DFT results

According to r²SCAN with half a core hole, an O atom (neighbours Ga at 1.86 Å (which has 4 O), Zn at 1.97 Å (4 O), In at 2.06 Å (5 O)) in amorphous In-Ga-Zn-O (In:Ga:Zn = 1:1:4) (defect-free, quenched sample 1, 1 eV broadening, energy scale calibrated to ZnO's measured peak) (remark: such values missed their lab check; a learned potential made the glass) has an onset of the O K-edge absorption (where the cross-section reaches 0.25 Mb) of 531.83 eV, a centroid of the O K-edge absorption (over 528 to 548 eV) of 538.68 eV, a peak energy of the O K-edge absorption (1st of 3 peaks) of 535.0 eV, a peak energy of the O K-edge absorption (2nd of 3 peaks) of 537.4 eV and a peak energy of the O K-edge absorption (3rd of 3 peaks) of 543.4 eV. At the r²SCAN+rVV10 level, a free-standing (01-12) film of 7 cation layers cut from α (corundum, R-3c) Al2O3 (indexed on a 4.8 × 4.8 × 13.0 Å cell, bare) (remark: not checked against measurements) shows a spacing between cation layers 1 and 2 (counted from the face with the higher vacuum level) of 1.874 Å, a spacing between cation layers 2 and 3 (counted from the face with the higher vacuum level) of 1.453 Å, a spacing between cation layers 3 and 4 (counted from the face with the higher vacuum level) of 2.047 Å, a spacing between cation layers 4 and 5 (counted from the face with the higher vacuum level) of 1.405 Å, a spacing between cation layers 5 and 6 (counted from the face with the higher vacuum level) of 2.116 Å and a spacing between cation layers 6 and 7 (counted from the face with the higher vacuum level) of 1.277 Å. According to HISS, interstitial O in amorphous In-Ga-Zn oxide (In:Ga:Zn = 2:3:1) (at a site where it rests at charge 0 as a peroxide ion, with O bonded to Ga at 1.93 Å, In at 2.18 Å, In at 2.41 Å, and O bonded to Ga at 2.04 Å, Ga at 2.25 Å, Fermi level at the conduction band minimum, against ½O2) (remark: a learned potential made the glass; not checked against measurements, and a related check on crystals missed; one site in one model) has a formation energy (charge 0) of 1.07 eV and a formation energy (charge -2) of -2.10 eV. According to ωB97M-V//ωB97X-D3(BJ), gaseous BMeF⁻ (anion of: fluoro(methyl)boron) has a ground-state spin multiplicity of 1. At the RPBE//rev-vdW-DF2 level, splitting of chemisorbed CH$_2$CHCHCH into adsorbed CHCHCHCH and a hydrogen adatom on Al-terminated θ-CuAl$_2$(001) shows an activation barrier from the adsorbed reactant of 1.28 eV. At the r²SCAN+rVV10 level, the reaction MoCl5 → MoCl4* + Cl* at a full inhibitor layer of acetic acid (bound by AcOH → C2H3O2* + ½ H2; 7.2 per nm²), less one molecule per cell, on bare Pt(111) (1.67 nm² cell) (remark: the inhibitors move aside, over an unknown barrier) shows a Bader charge of the reacting Pt atom at the transition state of 0.17 e, a Bader charge of the reacting Mo atom at the transition state of 2.06 e and a Bader charge of the reacting Cl atom at the transition state of -0.37 e. According to RPBE//rev-vdW-DF2, adsorbed HfNI on Hf/N-terminated HfN(100) (remark: the same calculation in rev-vdW-DF2 missed its lab check; the program warned about an electronic state) has a formation energy (against Hf(s), HI(g), NH3(g) and H2(g)) of -1.76 eV. According to RPBE//rev-vdW-DF2, Br loss from SiHBr$_3$* to give SiHBr$_2$* and Br* on Si-terminated C49-TiSi$_2$(021) (a axis shortest, b axis longest) (remark: the saddle is mainly another motion than the bond's breaking; further bonds break past the saddle; the reactant is unbound in this method, so this means little) has an activation barrier from the adsorbed reactant of 0.49 eV. At the rev-vdW-DF2 level, SiH2F2 adsorbed on Si-terminated hexagonal MoSi2(10-11) (remark: this method missed its lab check) shows an adsorption energy (negative if bound) of -0.25 eV and a formation energy (against HF(g), SiH4(g) and H2(g)) of -2.72 eV. At the r²SCAN+rVV10 level, a surface O atom (bonded to 2 Si; 2.2 Å below the surface's top heavy atom; one of 14 alike) of bare α-quartz SiO2(0001), closed by siloxane bridges shows a bond length O-Si of 1.62 Å. According to optB88-vdW//rev-vdW-DF2, Ta(NH$_2$)F$_3$* → Ta(NH)F$_3$* + H* on the N-terminated ε-TaN(10$\bar{1}$1) surface (remark: the same calculation in rev-vdW-DF2 missed its lab check) has an activation barrier from the adsorbed reactant of 1.17 eV. At the RPBE-D3//r²SCAN+rVV10 level, AlMe3 adsorbed on bare Si(100), with buckled dimers (p(2×2)) (coverage 0.85 per nm², reacted: split into AlC2H6 (on Si) and CH3 (on Si), 1 Al-C bond opened) (remark: the same calculation in r2SCAN+rVV10 missed its lab check; counts from the monomer, though the vapour can be largely dimers) shows a reactive adsorption energy from the gas (negative if exothermic) of -2.40 eV. According to r2SCAN, vacancy-mediated manganese diffusion on the gold sublattice in Au (path: the lowest for long-range travel) has a migration barrier of 0.66 eV. At the r2SCAN level, Mg interstitial in hydrogenated amorphous silicon (a-Si:H, 10 at.% H) (charge 0, mean over cells) (remark: a learned potential made the glass) shows a net spin moment (at the start of migration) of 0 μB, a distance from Mg to its nearest atom (at the start of migration) of 2.60 Å and a strain energy of the glass (at the start of migration) of 1.22 eV. According to harmonic transition-state theory on RPBE//rev-vdW-DF2, H loss from adsorbed CH$_3$CCH to give CH$_3$CC* and H* on β-Mo$_2$N(001) with Mo/N termination has a log10 of the forward rate constant in s⁻¹ (200 °C) of 11.4, a log10 of the forward rate constant in s⁻¹ (300 °C) of 11.9, a log10 of the forward rate constant in s⁻¹ (400 °C) of 12.2, a log10 of the backward rate constant in s⁻¹ (300 °C, per site at unit coverages) of 8.3 and a log10 of the reaction probability per collision from the gas (300 °C) of 0.0. According to HSE06, Sn on Mg's site in MgO (Fm-3m) (remark: a further charge may be stable) has a highest stable charge of 2 e and a lowest stable charge of 0.00 e. According to r²SCAN+rVV10, WCl$_5$ on NH-terminated TiN(111), with 1 ML NH in the next-layer N sites (coverage 1.08 per nm², intact) (remark: not checked against measurements; an idealized termination) has an adsorption energy (negative if bound) of -1.80 eV. At the scalar-relativistic LDA level, an isolated Ne⁰–Os⁰ atom pair (lowest electronic state found, relative to the separate atoms) (remark: not checked against measurements; lacks spin-orbit coupling, which matters here) shows an interaction energy (2.6 Å apart) of 0.054 eV, an interaction energy (2.8 Å apart) of -0.004 eV and an interaction energy (3 Å apart) of -0.029 eV. At the r²SCAN-D4/SMD//B3LYP-D4 with 12 explicit outer waters level, the complex formation step C$_2$H$_7$NO + [Cr(H$_2$O)$_6$]³⁺ ⇌ [Cr(C$_2$H$_7$NO)(H$_2$O)$_5$]³⁺ + H$_2$O in aqueous medium (ligand, in any protonation state: ethanolamine) (remark: the same calculation in ωB97M-V/SMD missed its lab check; the method's mean absolute error on like measurements is 1.9 log units) shows a log10 of the binding constant at 25 °C of 2.6. According to r2SCAN, a near-interface Ga dangling bond with three N back-bonds at SiO$_2$ on both polar faces of Al$_{0.25}$Ga$_{0.75}$N (0.5 Å into the Al0.25Ga0.75N from interface 1, the metal face, (0001), of Al0.25Ga0.75N against SiO2) (remark: one site in one model; one charge is only metastable; the same calculation in HSE06 failed its lab check on Si and SiC) has a transition level above valence band of Al0.25Ga0.75N (0/-1) of 3.05 eV. According to HSE06 on r²SCAN geometries, an O atom (of a hydroxyl; neighbours Ga at 1.97 Å (which has 4 O), In at 2.19 Å (6 O); H at 0.969 Å; 0.97 Å from the defect) at interstitial H (charge -1; as a hydroxyl; nearest metals Ga at 2.4 Å, Ga at 2.5 Å, Zn at 2.5 Å, Ga at 2.8 Å and In at 2.8 Å) in melt-quenched amorphous InGaZnO$_4$ (quench rate 3 K/ps) (remark: such values missed their lab check; a learned potential made the glass; the structure isn't a minimum in HSE06; metals trap two of the electrons, and in HSE06 such forms are almost never as stable as charge +1; includes a lasting rearrangement of the glass) has a quadrupole coupling C_Q of ¹⁷O of -6.59 MHz and a field-gradient asymmetry η of 0.67. According to r²SCAN on r²SCAN+rVV10 geometries, one Ar atom in AlN in the amorphous state (at one cell's bottleneck, in a ring of 6 Al and 6 N atoms, centred 1.91 Å from the nearest atom of the undisturbed glass, closest contact Ar to Al 2.25 Å) (remark: not checked against measurements; a learned potential made the glass; bonds of the glass change; a lower path may be missing) has a barrier to permeation (highest point of the easiest path through the glass, relative to the free gas) of 7.38 eV. According to DD-RSH-CAM, hafnium on the aluminum site in ordered Sc$_{0.125}$Al$_{0.875}$N (Cm) (an ordered alloy, on the 2a site with 4 N neighbours at a mean 1.91 Å) (remark: spin-orbit coupling matters here, and is left out; less sure for a partly filled d or f shell; a lower state may be missing; this method missed its lab check) has a transition level above valence band (+1/0) of 5.29 eV, a transition level below conduction band (+1/0) of 0.72 eV, a transition level above valence band (0/-1) of 5.54 eV and a transition level below conduction band (0/-1) of 0.47 eV. At the r²SCAN+rVV10 level, the reaction Sb (adatom) + Si (top layer) → Sb (top layer) + Si (adatom) (incorporation of an adatom) on clean Si(001)-2×1, strained by +3.0% in its plane (2.51 nm² cell) (remark: a bare dimer is flat rather than buckled in some state; on this stretched face a flat dimer may be lower) shows a Hirshfeld charge of the Sb atom (as an adatom) of 0.09 e and a Hirshfeld charge of the Sb atom (in the top layer) of 0.08 e. According to scalar-relativistic r²SCAN, an isolated Be⁰–Ti⁰ atom pair (lowest electronic state found, spin-unrestricted) has a net number of unpaired spins (0.07 Å apart) of 4, a net number of unpaired spins (0.1 Å apart) of 2, a net number of unpaired spins (0.125 Å apart) of 2, a net number of unpaired spins (0.15 Å apart) of 2, a net number of unpaired spins (0.2 Å apart) of 2 and a net number of unpaired spins (0.25 Å apart) of 2. At the BEEF-vdW on rev-vdW-DF2 geometries level, an ordered monolayer of the carboxylic acid C12H24O2 (R-COOH → RCOO* + H*, R = undecyl, H* on a surface anion) on bare anatase TiO2(101) (3.45 molecules per nm², 2 per cell) (remark: this kind of calculation missed its lab check; such changes were mostly too negative) shows a change in work function on coating (the step in the vacuum level, with no band bending) of -0.98 eV. According to RPBE, ZrO$_2$ (P4$_2$/nmc) (tetragonal structure, in shear on (010) along [100], other stresses relaxed) has a true shear stress (at 1.4% shear strain) of 1.95 GPa, a true shear stress (at 3.5% shear strain) of 4.83 GPa and a true shear stress (at 7% shear strain) of 9.40 GPa. According to r²SCAN+rVV10, Ga$_{0.75}$Sc$_{0.25}$N, layered hexagonal, buckling suppressed by constraint, B dopant on 4.17% of cation sites (stress-free, one quasi-random Ga34Sc12B2N48 cell) has an effective coordination number of Ga of 3.6, a mean bond length of Ga of 1.956 Å, an effective coordination number of Sc of 4.5, a mean bond length of Sc of 2.114 Å, an effective coordination number of B of 3.0 and a mean bond length of B of 1.530 Å. According to r2SCAN, monoclinic ZrO$_2$, space group P21/c, with Ti substituted on 12.5% of the cation sublattice (stress-free, one quasi-random Zr28Ti4O64 cell) has a mean static permittivity (at fixed strain) of 22.6, a lowest principal static permittivity (at fixed strain) of 17.5, a middle principal static permittivity (at fixed strain) of 24.0 and a highest principal static permittivity (at fixed strain) of 26.3. According to transition-state theory on RPBE with PBEsol's prefactor, a single Rh adatom at an A-type step on Rh(111) with Si in every other edge site (remark: the same calculation in r2SCAN+rVV10 missed its lab check on barriers; the adatom is metastable, as it's lower once it enters or rearranges the surface; the added element's arrangement is assumed; the prefactor is assumed, and may be tenfold off) has a rate per path of descending the step by exchange (25 °C) of 5.5e+10 s⁻¹. According to HSE06 on r²SCAN geometries (VASP), substitutional B on the C site at the (4,1) stacking fault on the (0001) plane in SiC (P6$_3$mc) (4H polytype, Zhdanov numbers counted towards the Si face, charge -1) (remark: not checked against measurements; uncertain by about 0.005 eV from the potential step across the fault) has a segregation energy (on the site nearest the fault plane, negative if bound, from the bulk's cubic site, from the side of the polar fault on which the guest's energy is lower) of 0.031 eV and a segregation energy (on the lowest site near the fault, negative if bound, from the bulk's cubic site, from the side of the polar fault on which the guest's energy is lower) of -0.063 eV. At the B3LYP-D4/C-PCM level, the first intermediate in the aqueous cleavage of the Si-O bond of Si(CH3)(OH)2-OH (a cluster model of a low-k organosilicate) by HF (3 further explicit waters, etchant at 1 mol/L, associative path; at this point: adduct) shows a Si-O distance (bond to the leaving group) of 1.772 Å, a Si-F distance (new bond) of 1.780 Å and an angle between the new bond and the bond to the leaving group of 172 degrees.